| formula | symmetry | theory | mh* (harmonic average over directions) [m_0] |
|---|---|---|---|
| CsTlPb₂Cl₆ | R3, rhombohedral | r2SCAN | 0.394 |
| Sr₂Ca₂MgCdAs₂Sb₂ | Cm, monoclinic | LDA | 0.364 |